First-principles data

Q: What does LDA give for a (0001) film of NiCu2Al2 (about 10 Å thick (on the ordered crystal's own axes), with Mg for the outermost Al)?
A: The D(E) averaged from about 0.2 eV below to about 0.2 eV above E_F is 0.608 states/eV per atom.

Task: estimate the r2SCAN result for Cu2 Pt3 W1 [P4/mmm].
Answer: D(E) averaged from about 0.2 eV below to about 0.2 eV above E_F 0.546 states/eV per atom

Q: What does LDA give for a (001)-oriented surface of In2 Zr1 [I4₁/amd] (film thickness 13.6 Å)?
A: The D(E) averaged from about 0.2 eV below to about 0.2 eV above E_F is 0.419 states/eV per atom.

Q: What does HSE06+D3(BJ) give for a sheet of HfZrTaSe6 [R3] (1 layer)?
A: The D(E) averaged from about 0.2 eV below to about 0.2 eV above E_F is 0.305 states/eV per atom.

Task: estimate the LDA result for a (100)-oriented surface of Ca2 F8 Rh1 [C2/m] (film thickness 9.0 Å).
Answer: D(E) averaged from about 0.2 eV below to about 0.2 eV above E_F 0.490 states/eV per atom and spin polarization P close to the Fermi level -98.20 %

Task: estimate the PBEsol+SOC result for a (110)-oriented surface of trivanadium tetrasulfide [C2/m] (film thickness 6.1 Å) (remark: not the ground state).
Answer: D(E) averaged from about 0.2 eV below to about 0.2 eV above E_F 0.622 states/eV per atom, largest local magnetic moment (spin contribution) 1.207 μ_B and maximum magnitude of the site-projected orbital moment 0.015 μ_B

Task: estimate the HISS result for a (101̄0)-oriented surface of As2 In3 P1 [P3̄m1] (film thickness 6.8 Å) (remark: doubtful).
Answer: D(E) averaged from about 0.2 eV below to about 0.2 eV above E_F 0.247 states/eV per atom

Task: estimate the PBEsol result for a (100) film of CaZn2AlSi (about 12 Å thick ({100} on the underlying tetragonal axes), with Li for the outermost Ca).
Answer: D(E) averaged from about 0.2 eV below to about 0.2 eV above E_F 0.258 states/eV per atom